DFT results

r2SCAN meta-GGA gives Mg3ZnHg2S4Se2 (P1) an energy of formation of -1.0 eV/atom. r2SCAN meta-GGA gives an isolated sheet of AlSe (biaxial in-plane strain ε = +1%) a mean distance to the nearest neighbour of 2.460 Å, a height between the outermost atoms of 4.821 Å, a shortest distance from Se to its first shell of neighbours of 2.460 Å and a longest distance from Se to its first shell of neighbours of 2.460 Å. r²SCAN-L gives Cl (Pbca, orthorhombic) a hole mass (harmonic mean over directions) of 4.332 m_e. r²SCAN+D3(BJ) predicts that Cu₂TiCl₆ (R3, rhombohedral) has a volume of 21 Å³/atom.